{"formula": "ordered Si2.25Ge0.75N4", "sg": "P1, #1", "xc": "r²SCAN", "static dielectric constant": 8.0}
{"formula": "rock-salt KCl", "sg": "Fm-3m", "xc": "LDA", "static dielectric constant": 4.7, "measured": "static permittivity = 4.85 (table mostly at 300 K)"}
{"formula": "ordered Mg0.5Zn0.5O", "sg": "P-4m2, #115", "case": "ε_biax = -3% in the (001) plane, all other strains zero", "xc": "LDA", "static dielectric constant": 6.4}
{"formula": "Mg3ZnO4", "sg": "P4/mmm", "case": "-1.5% uniaxial strain along [001]", "xc": "LDA", "static dielectric constant": 11.8}
{"formula": "Li4CaSe2I2", "sg": "P4/mmm, #123", "case": "constrained to the Li4SrSe2I2 lattice", "xc": "PBEsol", "static dielectric constant": 12.6}
{"formula": "InVO4", "sg": "I4_1/a, #88", "case": "constrained to the LuVO4 lattice", "xc": "PBEsol", "static dielectric constant": 22.9}
{"formula": "ordered Ga0.25Al0.75N", "sg": "P-43m, #215", "case": "biaxial ε∥ = -0.8%, (001) plane", "xc": "PBEsol", "static dielectric constant": 8.8}
{"formula": "Ge2SiN4", "sg": "Cc, #9", "case": "-2% uniaxial strain parallel to [010]", "xc": "PBEsol", "static dielectric constant": 11.2}
{"formula": "rutile MgF2", "sg": "P42/mnm", "case": "-0.5% biaxial strain in the (001) plane", "xc": "PBEsol", "static dielectric constant": 5.3, "measured": "unstrained MgF2 (P42/mnm): static permittivity = 5.5"}
{"formula": "Zn6SSe5", "sg": "R3, #146", "xc": "PBEsol", "static dielectric constant": 9.8}
{"formula": "NaMgF3", "sg": "Pnma, #62", "case": "biaxial ε∥ = +0.75%, (001) plane", "xc": "PBEsol", "static dielectric constant": 7.8}
{"formula": "KNaSbNbO6", "sg": "F-43m, #216", "case": "ε_biax = +3% in the (110) plane, all other strains zero", "xc": "PBE", "static dielectric constant": 79.7}